Computed values

## orthorhombic ordered Hf0.5Ti0.5O2 (P2_12_12, orthorhombic)
HSE06 results
calculated E_g: 4.32 eV
experimental value: Hf0.5Ti0.5O2 (orthorhombic, Pbcn): optical gap = 3.42 eV (film, annealed, indirect allowed transition, XPS Hf:Ti 0.38:0.62, optical absorption)

## (111) Pd surface, 4.6 Å thick film
MEAM (force field) results
surface energy: 1.43 J m⁻²
experimental value: Pd (fcc, Fm-3m): mean surface energy = 2.1 J/m²

## (010) monoclinic AlB2N3 surface (Cm, monoclinic), 6.6 Å thick film
PBE results
avg. NN distance r_NN: 1.536 Å
height difference between the highest and lowest nuclei in the film: 5.469 Å
shortest interatomic distance d_min: 1.450 Å

## (100) tetragonal ordered In0.25Al0.75As surface (I4/mmm, tetragonal), 10.7 Å thick film
PBEsol results
workfunction: 4.75 eV

## trigonal TaSiC2 (P3m1, trigonal), C-site N (NC) (site 1 of 6), site fraction 1/24
r2SCAN results
cell length a: 3.206 Å
cell parameter along the c axis: 16.37 Å
average distance from the dopant site to its 4 nearest neighbors: 1.970 Å
relative change in volume per atom: -0.455 %

## trigonal ordered In0.25Ga0.75Se0.75S0.25 (P3m1, trigonal)
r2SCAN0 results
calculated largest energy gap near the Fermi level: 2.595 eV
calculated HOMO-LUMO gap: 2.595 eV

## (001) orthorhombic Cd3SSe2 surface (Immm, orthorhombic), 17.7 Å thick film
HSE06 results
calculated minimum direct band gap: 0.244 eV

## hexagonal Mn3Ir (P6_3/mmc, hexagonal)
revPBE results
average DOS within approximately ±0.2 eV of the Fermi level: 1.067 states/eV per atom

## (11-20) rhombohedral ordered CaSe0.5Te0.5 surface (R-3m, rhombohedral), 8.7 Å thick film
HSE06 results
ionization potential: 4.99 eV

## (10-11) rhombohedral Fe2O3 surface (R-3c, rhombohedral), 7.8 Å thick film
vdW-DF-C09 results
net magnetization: 0.77 μB/atom

## Na2AgIn3S6 (C2/m), (010) surface, 11.3 Å film
PBEsol results
ionization potential: 5.36 eV

## monoclinic ordered Hf0.5Zr0.5N (C2/m, monoclinic), N-site C (CN) (next to 2 Hf and 4 Zr), 12.5% C substitution
r2SCAN results
cell length a: 10.68 Å
b-axis length: 3.228 Å
cell parameter along the c axis: 5.614 Å
average distance from the dopant site to its 6 nearest neighbors: 2.261 Å
relative change in volume per atom: 1.073 %

## BiNbC2 (R3m), sheet, 1 layer
HSE06@PBE results
remark: doubtful
ionization potential: 6.06 eV

## (11-20) trigonal BaTlSiH surface (P3m1, trigonal), 9.0 Å thick film
HSE06@PBE results
calculated E_g: 0.85 eV

## orthorhombic HfSnSiGeO8 (Cmm2, orthorhombic)
r2SCAN results
incompressibility: 247 GPa

## AlSb
SCAN results
calculated minimum direct band gap: 1.793 eV
experimental value: smallest direct gap = 2.3 eV (300 K)